Ti2NbAl5 in I4/mmm, (100) surface, 3.9 Å film
functional: PET-OMat-S (machine-learned potential)
surface energy: 1.6 J/m2

BaC2 in C2/c, (010) surface, 9.4 Å film
functional: PET-OMat-S+D3(BJ) (machine-learned potential)
surface energy: 0.7 J/m2